Calculated properties

## orthorhombic PtRh$_2$Zr$_5$ (space group Fmmm, No. 69), neutral B$_{\mathrm{i}}$ center, supercell size: 32 atoms
HSE06 results
D(E) averaged from about 0.4 eV below to about 0.4 eV above E$_F$: 0.798 states/eV per atom

## tetragonal Ga$_3$Pt$_4$HfCa$_2$ (space group P$\bar{4}$m2, No. 115), neutral V$_{\mathrm{Pt}}$ center (site 1 of 3), supercell size: 30 atoms
HSE06 results
D(E) averaged from about 0.4 eV below to about 0.4 eV above E$_F$: 0.435 states/eV per atom

## orthorhombic Ga$_2$Sc$_5$Te (space group Fmmm, No. 69), neutral V$_{\mathrm{Sc}}$ center (12-fold site), supercell size: 32 atoms
HISS results
D(E) averaged from about 0.4 eV below to about 0.4 eV above E$_F$: 0.744 states/eV per atom

## tetragonal Pt$_3$ZrMg$_2$ (space group P4/mmm, No. 123), neutral V$_{\mathrm{Pt}}$ center (next to 4 Mg, 4 Pt and 4 Zr), supercell size: 24 atoms
HISS results
D(E) averaged from about 0.4 eV below to about 0.4 eV above E$_F$: 0.374 states/eV per atom

## tetragonal CrMnYSi$_2$ (space group I$\bar{4}$m2, No. 119)
BLYP results
D(E) averaged from about 0.4 eV below to about 0.4 eV above E$_F$: 0.782 states/eV per atom
spin polarization P close to the Fermi level: -6.78 %
largest atomic spin magnetic moment: 2.708 Bohr magnetons

## trigonal NiVSi (space group P3m1, No. 156), Sn$_{\mathrm{Si}}$ center (next to 4 Ni and 6 V), 1 out of 12
N12 results
D(E) averaged from about 0.4 eV below to about 0.4 eV above E$_F$: 0.819 states/eV per atom
spin polarization P close to the Fermi level: 0.09 %
M$_{tot}$ per cell: 2.804 Bohr magnetons
largest atomic spin magnetic moment: 0.387 Bohr magnetons

## tetragonal Al$_3$Fe$_5$B$_2$ (space group P4/mbm, No. 127), neutral V$_{\mathrm{Fe}}$ center (4-fold site), supercell size: 40 atoms
MS-PBEl results
remark: doubtful
D(E) averaged from about 0.4 eV below to about 0.4 eV above E$_F$: 0.501 states/eV per atom
spin polarization P close to the Fermi level: -43.93 %
M$_{tot}$ per cell: 22.57 Bohr magnetons
largest atomic spin magnetic moment: 1.549 Bohr magnetons

## cubic InMn$_4$Nb (space group F$\bar{4}$3m, No. 216), Hg$_{\mathrm{In}}$ center, 1 out of 4
r2SCAN results
D(E) averaged from about 0.4 eV below to about 0.4 eV above E$_F$: 0.698 states/eV per atom
spin polarization P close to the Fermi level: -8.53 %
M$_{tot}$ per cell: 45.03 Bohr magnetons
largest atomic spin magnetic moment: 3.636 Bohr magnetons

## tetragonal Fe$_3$MnSe$_4$ (space group P$\bar{4}$2m, No. 111), Au$_{\mathrm{Mn}}$ center, 1 out of 4
rev-vdW-DF2 results
D(E) averaged from about 0.4 eV below to about 0.4 eV above E$_F$: 0.947 states/eV per atom
spin polarization P close to the Fermi level: -28.08 %
M$_{tot}$ per cell: 4.069 Bohr magnetons
largest atomic spin magnetic moment: 2.458 Bohr magnetons

## hexagonal Zn$_3$Cu$_2$Ca (space group P6/mmm, No. 191)
HSE06 results
D(E) averaged from about 0.4 eV below to about 0.4 eV above E$_F$: 0.379 states/eV per atom

## tetragonal Al$_9$Sc$_2$Mg (space group P4/mmm, No. 123), W$_{\mathrm{Sc}}$ center, 1 out of 8
HSE06 results
D(E) averaged from about 0.4 eV below to about 0.4 eV above E$_F$: 0.330 states/eV per atom

## BaMg6Zn4 (space group P-6m2), neutral Zn vacancy (9-fold site), 33-atom cell
r2SCAN results
D(E) averaged from about 0.4 eV below to about 0.4 eV above E$_F$: 0.407 states/eV per atom

## cubic CdCo$_3$N (space group Pm$\bar{3}$m, No. 221), O$_{\mathrm{N}}$ center, dopant: O, 12.5%
optB88-vdW results
D(E) averaged from about 0.4 eV below to about 0.4 eV above E$_F$: 1.020 states/eV per atom
spin polarization P close to the Fermi level: -39.97 %
M$_{tot}$ per cell: 23.73 Bohr magnetons
largest atomic spin magnetic moment: 1.055 Bohr magnetons

## monoclinic Hf$_2$YCa$_3$As$_6$ (space group C2/m, No. 12), neutral V$_{\mathrm{Hf}}$ center, supercell size: 36 atoms
HSE06 results
D(E) averaged from about 0.4 eV below to about 0.4 eV above E$_F$: 0.349 states/eV per atom

## tetragonal Ga$_3$AuPd$_4$Sr$_2$ (space group P$\bar{4}$m2, No. 115), Zn$_{\mathrm{Ga}}$ center (5-fold site), dopant: Zn, 6.67%
r2SCAN results
D(E) averaged from about 0.4 eV below to about 0.4 eV above E$_F$: 0.417 states/eV per atom

## cubic Ni$_7$Ru (space group Fm$\bar{3}$m, No. 225), Co$_{\mathrm{Ru}}$ center, 1 out of 4
PBEsol results
D(E) averaged from about 0.4 eV below to about 0.4 eV above E$_F$: 1.593 states/eV per atom
spin polarization P close to the Fermi level: -41.40 %
M$_{tot}$ per cell: 18.4 Bohr magnetons
largest atomic spin magnetic moment: 1.671 Bohr magnetons